Calculated properties

Within ωB97M-V//PBE0-D3(BJ), the gas-phase reaction [W(NMe2)5]2 → 2 W(NMe2)5 (remark: not checked against measurements; spin-contaminated; a ground state's spin is unsure; the dimer is a loose pair) is found to have a dissociation enthalpy at 298 K of 34.3 kJ/mol, a Gibbs energy of reaction at 298 K and 1 bar of -26 kJ/mol, a Gibbs energy of reaction at 500 K and 1 bar of -71 kJ/mol and a Gibbs energy of reaction at 700 K and 1 bar of -115 kJ/mol.
the gas-phase reaction [ZrEt4]2 → 2 ZrEt4 was studied in PBE0-D3(BJ) (remark: not checked against measurements), where its dissociation enthalpy at 298 K equals 62.0 kJ/mol and its reaction entropy at 298 K and 1 bar equals 298 J/(mol K).